DFT results

| crystal | case | method | remark | result |
|---|---|---|---|---|
| reaction AlH₃(N(CH₃)₃)* → AlH₃* + N(CH₃)₃* on Ru(0001) precovered with 9.8 O per nm² | 1.02 nm² cell | optB88-vdW//rev-vdW-DF2 | the same calculation in rev-vdW-DF2 missed its lab check on clean surfaces' barriers; the barrier may be too high, as the path starts above the reactants' lowest state; any barrier to entering the layer is left out | TS energy vs. gas-phase reactant -1.99 eV |
| Mo–N(CH₃)₂ bond scission step Mo((CH₃)₃CN)2(N(CH₃)₂)2* → Mo((CH₃)₃CN)2(N(CH₃)₂)* + N(CH₃)₂* on an Mo(321) surface carrying 16.2 B atoms nm⁻² | 1.67 nm² cell | r2SCAN+rVV10//rev-vdW-DF2 | the same calculation in rev-vdW-DF2 missed its lab check on clean surfaces' barriers | TS energy vs. gas-phase reactant -4.17 eV; change in transition-state energy from the clean surface, with both energies relative to the gas 1.01 eV |